crystal & space group & system & method & remark & result \\
\hline
InGa$_2$AlAs$_4$ & P$\bar{4}$2m, tetragonal & Mg on the In site, substitution level 1/4 & GGA-PBEsol & doubtful & substitution energy E$_{sub}$ 0.15 eV \\
VCoPt$_2$ & P4/mmm, tetragonal & - & r²SCAN & - & electronic density of states near the Fermi level (within about 0.4 eV) 0.845 states/eV per atom; spin polarization around the Fermi energy 26.40 %; largest local magnetic moment (spin contribution) 1.773 Bohr magnetons \\
CuCd2GaS4 & Cm & Ge substituting for Ga, 1 in 4 & GGA-PBEsol & - & substitution energy E$_{sub}$ 1.40 eV \\
Sc$_2$InHf$_2$N$_5$ & C2/m, monoclinic & neutral N vacancy defect (next to 3 Hf and 3 In), pure-element reservoirs, 30-atom supercell & GGA-PBEsol & - & formation energy 2.22 eV \\